| formula | space group | case | method | remark | result |
|---|---|---|---|---|---|
| butanal adsorbed on bare Cu2O(111) | - | molecular adsorption, coverage 0.81 nm⁻² | r2SCAN+rVV10 | - | shortest bond from adsorbate O to surface Cu 1.87 Å; maximum change in C–C bond length upon adsorption 0.030 Å; largest Δd(C-O) on adsorption 0.027 Å; largest Δd(C-H) on adsorption -0.014 Å |
| O-deficient site (V_O) with added N close to the a-Al₂O₃/a-In₃GaZn₂O₈ interface | - | within non-crystalline Al₂O₃, 0.4 Å from interface no. 2 | HSE06 hybrid DFT | one site in one model; a nearby site is lower; a lower state of another sort isn't counted; includes a wider rearrangement of the stack; a lower structure may be missing; not checked against measurements | reaction energy for defect passivation using N₂ molecules as source or sink of atoms, Fermi level at the middle of the amorphous In₃GaZn₂O₈ band gap (exothermic negative) 1.20 eV; reaction energy for passivating the defect with NH₃ and liberating 3/2 H₂, Fermi level at the middle of the amorphous In₃GaZn₂O₈ band gap (exothermic negative) 2.31 eV |
| gas-phase dissociative electron attachment e⁻ + Mo(NtBu)2(OH)2 → Mo(NtBu)(OH)2⁻ + NtBu | - | - | r2SCAN-D4//ωB97X-D3(BJ) | not checked against measurements | thermochemical threshold at 0 K 3.83 eV |
| reaction AlH(Cp)* → AlH* + (Cp)* on Al-terminated RuAl(100) | - | - | harmonic transition-state theory on r2SCAN+rVV10//rev-vdW-DF2 | the same calculation in rev-vdW-DF2 missed its lab check on barriers; DFT didn't follow the whole path | log10 of the forward rate constant in s⁻¹ at 200 °C 6.9; log10 of the forward rate constant in s⁻¹ at 300 °C 7.9; log10 of the forward rate constant in s⁻¹ at 400 °C 8.6; log10 of the reverse rate constant in s⁻¹ at 300 °C, per site at unit coverages 9.2 |
| bare (110) face of tungsten | - | reaction [I]* + Hf(NMe2)4 → NMe2* + [I]Hf(NMe2)3 (Hf(NMe2)4 = tetrakis(dimethylamido)hafnium) at a full inhibitor layer of iodoethane (bound by EtI → C2H4* + I* + ½ H2; 2.7 per nm²), supercell area of 1.48 nm² | optB88-vdW//r2SCAN+rVV10 | not checked against measurements; the separated products may be too high | energy of the separated products relative to the separated reactants 0.64 eV |
| gas-phase ion-pair formation e⁻ + BF3(NCMe) → BF3⁻ + MeCN⁺ + e⁻ | - | NCMe: acetonitrile | B2GP-PLYP-D3(BJ)//ωB97X-D3(BJ) | not checked against measurements | thermochemical threshold at 0 K 12.95 eV |
| wurtzite Al₀.₇₅Sc₀.₂₅N with substitutional Mg on 18.8% of cations, charge-compensated by N vacancies on 6.25% of the N sublattice | - | stress-free, Al₂₇Sc₁₂Mg₉N₄₅ SQS supercell, one configuration | HSE06 hybrid DFT | not checked against measurements | a-axis lattice parameter 3.334 Å; cell parameter c 4.826 Å |
| amorphous Al2O3 with 7.2 OH per nm² | - | reaction O-[C4H12NSi]* + MoCp2H2 → O-MoH(C5H5)2* + [C4H12NSi]H (MoCp2H2 = bis(cyclopentadienyl)dihydridomolybdenum) at a full inhibitor layer of bis(dimethylamino)dimethylsilane (bound by SiMe2(NMe2)2 + H* → SiC4H12N* + C2H7N; 1.8 per nm²), less one molecule per cell,, 1.11 nm² cell | optB88-vdW//r2SCAN+rVV10 | not checked against measurements; one patch of a glass that a learned potential made; the slab has a lower form | reaction energy with the products still adsorbed, referenced to the separated reactants 1.14 eV; energy of the separated products relative to the separated reactants 1.66 eV |
| asymmetric 61.9° grain boundary (1 -5 5)/(-7 -1 1) (Σ17) in bcc Nb | - | - | RPBE | not checked against measurements; may depend on the cell's size | grain-boundary energy γGB 1.02 J/m² |
| gaseous SnH(N(CH3)2)3 | - | - | ωB97X-D3(BJ) | - | μ_tot 0.48 D |
| the aqueous cleavage of the Si-O bond of Si(OSiH3)F2-OSiH3 (a cluster model of SiO2) by HF2⁻ | - | 3 further explicit waters, etchant at 1 mol/L, associative path | r2SCAN-D4/SMD//B3LYP-D4 | this method missed its lab check | ΔGRC relative to isolated reactants (T = 25 °C) 21.6 kJ mol⁻¹; ΔG(INT1, adduct) at 25 °C relative to separated reactants -2.3 kJ mol⁻¹; Gibbs free energy of TS2 (Si–F bond formation and 3 H transfers) relative to the separated reactants at 25 °C 18.7 kJ mol⁻¹; G_rel of intermediate 2 (adduct, 25 °C, reference: reactants at infinite separation) -7.8 kJ mol⁻¹; G_rel of the 3rd intermediate (adduct, T = 25 °C, zero at isolated reactants) -10.4 kJ mol⁻¹; free energy at 25 °C of the third activated complex (cleavage of the Si-O bond) with the separated reactants taken as zero 1.2 kJ mol⁻¹ |
| the transition state of the gas-phase reaction Ru(C2H5)Cp(CO)2 + HOSiH2OSiH2OH → Ru(OSiH2OSiH2OH)Cp(CO)2 + C2H6 | - | singlet path, step 1 of 2; second reactant: a molecular model of a pair of neighbouring silanols; surface modeled: silica | ωB97X-D3(BJ) | - | length of the Ru–C bond that is cleaved in the reaction 2.36 Å; Mayer bond order for the ruthenium–carbon bond that undergoes cleavage in the reaction 0.52; length of the H–O bond that is cleaved in the reaction 1.49 Å; Mayer bond order for the hydrogen–oxygen bond that undergoes cleavage in the reaction 0.21; r_Ru–O (bond formed during the reaction) 3.02 Å; ruthenium-oxygen bond order from Mayer analysis for the bond that the reaction forms 0.02 |
| gaseous WO2(NMe2) | - | name: (dimethylamido)dioxotungsten | binary-encounter-Bethe (BEB) theory on Hartree-Fock orbitals with an ωB97M-V threshold | not checked against measurements; Hartree-Fock's electronic state may differ from DFT's | total electron impact ionisation cross-section at 10 eV 0.0976 Å²; total electron impact ionisation cross-section at 12 eV 0.321 Å²; total electron impact ionisation cross-section at 15 eV 1.17 Å²; total electron impact ionisation cross-section at 20 eV 3.79 Å²; total electron impact ionisation cross-section at 30 eV 8.14 Å²; total electron impact ionisation cross-section at 50 eV 12.1 Å² |
| Ru(dmbd)(CO)₂* on a-HfO₂ (6.7 OH per nm²), formed via Ru(dmbd)(CO)₃ → Ru(dmbd)(CO)₂* + CO | - | reaction Ru(dmbd)(CO)2* + H2 → RuH(CO)2(dmbd·H)* (and then RuC8H12O2 leaves to the gas), supercell area of 1.19 nm² | ωB97M-V//r2SCAN+rVV10 | not checked against measurements; one patch of a glass that a learned potential made; the precursor's own reaction is doubtful; the saddle may be that of another motion | ΔE‡ (from the adsorbed state) 1.06 eV; TS energy relative to separated reactants 0.96 eV |
| Co(0001) with adsorbed CH₃N(CH)CHCN(CH₃)CH₃ | - | - | rev-vdW-DF2 | - | sum of net atomic Bader charges over the adsorbate -0.84 e; ΔΦ (after minus before adsorption) at one adsorbate per 0.85 nm² -1.73 eV; harmonic ν_max of the adsorbate 3033 1/cm |
| interstitial N in a heterostructure of monoclinic HfO₂(001) between TiN(111) electrodes | - | 1.4 Å from the terminating plane of the electrode at interface 1, density per area 6.3×10¹³ cm⁻² | LAK | one site in one model; only its sign was checked against measurements | change in n-type Schottky barrier height, ΔSBH_n (positive with rising EWF) -0.04 eV |
| reaction Al(C2H5)(dmap)* → Al(C2H5)* + dmap* on Al-terminated θ-CuAl2(001) | - | dmap: 1-dimethylamino-2-propoxide | harmonic transition-state theory on rev-vdW-DF2 | this method missed its lab check on barriers; DFT didn't follow the whole path | log10 of the forward rate constant in s⁻¹ at 200 °C 2.4; log10 of the forward rate constant in s⁻¹ at 300 °C 4.2; log10 of the forward rate constant in s⁻¹ at 400 °C 5.5; log10 of the reverse rate constant in s⁻¹ at 300 °C, per site at unit coverages 5.3 |
| gas-phase reaction YCl2(SMe) → YCl2 + SMe | - | - | ωB97M(2)//PBE0-D3(BJ) | not checked against measurements | DH_298 (bond dissociation enthalpy) 355.5 kJ mol⁻¹ |
| non-crystalline In-Ga oxide of metal composition In:Ga = 3:1 | - | Ga atom (bonded to 4 O; 3.44 Å from the defect) at an O vacancy holding two H (charge +2; as one H on metal and a hydroxyl; the missing O was bonded to 2 In and 2 Ga; nearest metals Ga at 2.0 Å, In at 2.2 Å, Ga at 2.2 Å, In at 2.7 Å and Ga at 3.4 Å) | r2SCAN meta-GGA | not checked against measurements; a learned potential made the glass; without the cell's charged background, about 0.2 eV higher per unit of positive charge; with the core hole its sign may differ | initial-state chemical shift of the Ga 1s binding energy from its mean in the defect-free film 0.11 eV; initial-state gallium 1s core-electron binding energy minus that of the same atom without the defect 0.12 eV |
| orthorhombic LaMgRh | #62 | r2SCAN-optimized geometry with lattice parameters b < a < c | HSE06 + Boltzmann transport with a constant mean free path | not checked against measurements | Δρ⊥/ρ0 (orbital, averaged over three axes, Bλ = 100 T·nm) 3.3 %; Δρ⊥/ρ0 (orbital, averaged over three axes, Bλ = 1000 T·nm) 56 %; three-axis-averaged longitudinal orbital magnetoresistance at Bλ = 100 T·nm 1.4 %; three-axis-averaged longitudinal orbital magnetoresistance at Bλ = 1000 T·nm 25 % |
| InGaZnO₄ with an amorphous structure | - | Zn atom (bonded to 5 O; 3.56 Å from the defect) at interstitial H (charge -1; as a hydroxyl; nearest metals Zn at 2.5 Å, Zn at 2.5 Å, Ga at 2.7 Å, In at 2.9 Å and Ga at 3.0 Å) | r2SCAN meta-GGA | such values missed their lab check; a learned potential made the glass; it may ionize in a larger cell; metals trap two of the electrons, and in HSE06 such forms are almost never as stable as charge +1 | ⁶⁷Zn NQCC (C_Q) -13.0 MHz; quadrupolar asymmetry parameter ηQ 0.67 |
| decomposition of surface-bound MoF₆ to surface-bound MoF₅ and F on Mo(110) already carrying 7.1 F adatoms per nm² | - | A = 1.12 nm² | harmonic transition-state theory on r2SCAN+rVV10//rev-vdW-DF2 | the same calculation in rev-vdW-DF2 missed its lab check on clean surfaces' barriers; the layer rearranges into a higher form than its reference, and a lower one may exist; an adsorbed state may be short-lived; no saddle, as the path falls straight to the products; further bonds break past the saddle | log10 of the forward rate constant in s⁻¹ at 200 °C 11.0; log10 of the forward rate constant in s⁻¹ at 300 °C 11.0; log10 of the forward rate constant in s⁻¹ at 400 °C 10.9 |
| gaseous BCl3(AsH3) | - | name: (arsine)trichloroboron | PBE0-D3(BJ)//ωB97X-D3(BJ) | not checked against measurements; DFT may falsely share the charge between the ion's pieces | adiabatic ionization energy (cation is a weakly bound complex of fragments) 9.11 eV |
| cubic TiC | #225 | Pt_Ti, rich limits from the elemental reference phases or the onset of spontaneous vacancy formation, neglecting secondary compound phases | optB86b-vdW on r2SCAN geometries | not checked against measurements | Pt impurity formation energy in the Ti-rich limit, referenced to bulk Pt 3.54 eV; Pt impurity formation energy in the C-rich limit, referenced to bulk Pt 2.68 eV |
| shorted capacitor of wurtzite Al0.67Sc0.33N (0001) on Ti-ended TiN(111) and under Ru(0001) | - | 8 cation planes thick, ordered alloy with zigzag chains of the rarer cation, rock-salt TiN and hcp Ru strained to fit the film, abrupt single-domain model, polarized away from the top interface, at the interface that the polarization points toward | r2SCAN+rVV10 | not checked against measurements; the bottom electrode is strained by up to 5.6% | interlayer spacing between the last cation layer of the film and the first electrode layer 2.60 Å; Δz_buckling (first electrode layer) 0.22 Å; electrode Bader charge (half nearest the interface) 0.05 e/nm²; average Bader charge of the film's outermost N atoms -2.23 e; Δz_max of the film's N beyond its outermost cations -0.49 Å |
| vapor-phase conversion of CrO₂Cl₂ and AlH₃ into CrH(O)₂Cl and AlH₂Cl by exchange of ligands | - | - | ωB97M-V//ωB97X-D3(BJ) | - | κ_Eckart (highest TS, 100 °C) 1; κ_Eckart (highest TS, 200 °C) 1; κ_Eckart (highest TS, 300 °C) 1; κ_Eckart (highest TS, 400 °C) 1 |
| ZrCp(NMe2)3 adsorbed on α-cristobalite SiO2(101) with 4.9 Si-CH3 per nm² | - | molecular adsorption, coverage 0.61 nm⁻² | RPBE-D3//r2SCAN+rVV10 | not checked against measurements | adsorption energy E_ads (negative = exothermic) -0.63 eV |
| SiCl₃OC(CH₃)(CHC(CH₃)(O))_ad → acac_ad + SiCl₃_ad on NiSi₂(111) (Si termination) | - | acac: acetylacetonate | optB88-vdW//rev-vdW-DF2 | the same calculation in rev-vdW-DF2 missed its lab check; a lower, chelated state may have been missed; only an estimate, as no saddle converged | ETS − EIS, with the adsorbed reactant as initial state 1.21 eV |
| isolated system of one neutral chromium atom and one neutral tungsten atom | - | collision treated classically, repulsive wall only, lowest state found, as a function of relative translational energy | scalar-relativistic r2SCAN | not checked against measurements | momentum transfer cross-section σmt at a collision energy of 100 eV 3.80 Å²; momentum transfer cross-section σmt at a collision energy of 300 eV 2.55 Å²; momentum transfer cross-section σmt at a collision energy of 1000 eV 1.51 Å²; momentum transfer cross-section σmt at a collision energy of 3000 eV 0.826 Å² |
| (110) face of copper with one germanium atom incorporated substitutionally in its first atomic layer | - | - | BEEF-vdW on rescaled rev-vdW-DF2 geometries | the same calculation in rev-vdW-DF2 missed its lab check on pure metals | E_sub (Ge replacing Cu, solid Ge and Cu as references) -0.58 eV; energy change on moving the impurity to this site from an equivalent site 3.7 Å below the surface -0.67 eV |
| non-crystalline Ga-Zn oxide of metal composition Ga:Zn = 1:5 | - | O atom (bonded to 1 Ga and 2 Zn; to 1 Ga and 3 Zn without the defect; 3.91 Å from the defect) at an O vacancy (charge +2; the missing O was bonded to 4 Zn; nearest metals Zn at 2.3 Å, Zn at 2.7 Å, Zn at 2.8 Å, Zn at 3.4 Å and Zn at 3.7 Å) | LAK on r2SCAN geometries | such values missed their lab check; a learned potential made the glass | ¹⁷O QCC (C_Q) -3.87 MHz |
| RuF₂(H₂O)₄²⁺ (aq) | - | spin-1 octahedral complex | B3LYP-D4/C-PCM with no outer waters | - | harmonic frequency of the highest-energy normal mode 3741 1/cm |